Calculated properties

Pt2InSe3 (P-3m1) by r2SCAN+rVV10 -> compression modulus 64 GPa
MgHg3Se4 (P-43m) by HSE06 -> theoretical E_g 0.7 eV
FeSc8V7O32 (P1) by r2SCAN -> volume 10 Å3/atom
TaRhGa (Pnma) by r2SCAN -> compression modulus 189 GPa
YNiP (P63/mmc), (11-28) facet, no spin by r2SCAN -> surface energy per unit area 1.6 J/m2
BiV47N24 (Cm) by r2SCAN -> volume 11 Å3/atom
Cd4Al6O12Te (I-43m) by r2SCAN+rVV10, without spin-orbit coupling, over all directions -> electron effective mass m* 0.35 m_0
La5Si4 (P41212) by r2SCAN -> crystal elongation from the Wulff construction 1, flatness of the Wulff polyhedron 1.05, Wulff area fraction of the main facet family 35 %, mean specific surface energy of the Wulff polyhedron 0.942 J/m2, nanoparticle formation energy (size 5 nm) -0.560 eV/atom, sphericity of the equilibrium crystal shape 0.97
Sr4Ti5Si4O22 (C2/m), neutral O vacancy (VO), O-rich by r2SCAN -> formation enthalpy 4.4 eV
malanite (CuPt2S4), no spin by HSE06 -> formation energy -0.4 eV/atom
inverse spinel NFO (Imma), (211) facet by r2SCAN+U (remark: may be polar) -> surface energy per unit area 1.6 J/m2
CsTmZnTe3 (Cmcm) by the study of doping limits (r2SCAN+rVV10, against HSE06's band edges) -> n-type doping limit (E_CBM − E_F) 0.38 eV, p-type Fermi level limit above E_v -0.49 eV, max(n-type doping limit below CBM, p-type doping limit above VBM) 0.38 eV
HfZr4O (C2/c), (001) facet by r2SCAN+rVV10 -> surface energy per unit area 2.3 J/m2
Pd5GeSb (P63cm) by r2SCAN+rVV10 -> density 10.89 g/cc, decomposition energy (negative if stable) 34 meV atom⁻¹, atomisation energy per atom 4.60 eV/atom, DOS at the Fermi level 0.48 per eV per atom
LuPt2B (P6222) by r2SCAN+rVV10 -> compression modulus 189 GPa
Y5W2O12 (C2/m) by r2SCAN+U -> theoretical direct gap E_g^dir 1.35 eV
Th4GeAs3 (Pm-3m), (100) facet by RPBE -> N adsorption energy (RPBE) -0.82 eV
CuHg2GaSe4 (I-42m) by HSE06 -> formation energy -0.5 eV/atom
La3IrSn (Pnma), (102) facet by r2SCAN (remark: perhaps lowered by a distortion) -> surface energy per unit area 0.8 J/m2
HfPt5Al (P4/mmm) by r2SCAN -> formation energy -1.0 eV/atom
BaTa2O6 (barium metatantalate) (Pbam), carriers: electrons by HSE06 -> minimum eigenvalue of the non-SOC HSE06 electron effective mass tensor 0.82 m_0, HSE06 electron effective mass along the heaviest direction without SOC 3.34 m_0, assured electron DOS mass m_de calculated with the HSE06 hybrid functional neglecting spin–orbit coupling 2.10 m_0, HSE06 electron complexity factor without spin-orbit coupling 1.6, assured electron complexity factor (HSE06, no SOC) 1.6, smallest same-k energy spacing of the first and second conduction bands near the band edge in HSE06 without spin-orbit interaction 0.17 eV
Co25Ni4 (I-43m), dilute solid solution of lithium by r2SCAN -> Li solution enthalpy 0.01 eV, solution energy of Li referenced to its chemical potential at saturation 0.01 eV, ΔV per Li atom 1.9 Å^3
Hf2Zr8MnSb5 (I422), (100) facet by r2SCAN -> surface energy per unit area 1.5 J/m2
Gd2Si2O7 (P21/c), interstitial H by r2SCAN -> ΔV on adding one H atom 5.3 Å^3, change in total magnetic moment of the cell on adding one H atom 0.11 Bohr magnetons
Ca2Ge3O8 (C2/m) by r2SCAN+U, scaled to measurement -> Mn²⁺ luminescence energy from r2SCAN+U 2.06 eV
Pr5Si3 (I4/mcm) by r2SCAN -> modulus of rigidity 32 GPa, modulus of elasticity 81 GPa
LiPbCoO4 (Imma) by r2SCAN+U -> modulus of rigidity 59 GPa, modulus of elasticity 148 GPa
SrZnO2 (strontium zinc oxide) (Pnma) by derived from HSE06, and from the study of self-trapping (r2SCAN+rVV10, with the carrier's self-interaction removed), with any spin-orbit correction -> theoretical E_g (incl. any SOC shift) − STH level depth 3.25 eV
Ta4Nb8O28BrF3 (Cmmm), (010) facet by r2SCAN -> surface energy per unit area 0.4 J/m2
NbIrMoS7 (C2/m), (40-1) surface by r2SCAN+D4 -> work function φ 5.9 eV
CsTmCdSe3 (Cmcm) by r2SCAN+rVV10 -> modulus of rigidity 19 GPa, modulus of elasticity 47 GPa
Heusler ScAu2Al, compare: mixture by PBEsol -> volume V from the PBE functional revised for solids (PBEsol) 17.23 Å3/atom, E_f (PBEsol) -0.741 eV/atom